formula	case	theory	remark	nuclear quadrupole coupling constant C_Q of ⁷¹Ga [MHz]
a-InGaZnO (In:Ga:Zn = 1:4:1)	Ga atom (bonded to 4 O; 3.33 Å from the defect) at an O vacancy holding one H (charge -1; as H on metal; the missing O was bonded to 1 In and 2 Ga; nearest metals Ga at 1.7 Å, In at 1.8 Å, Ga at 2.3 Å, Ga at 3.2 Å and Ga at 3.3 Å)	LAK on r2SCAN geometries	such values missed their lab check; a learned potential made the glass; metals trap two of the electrons, and in HSE06 such forms are almost never as stable as charge +1	18.3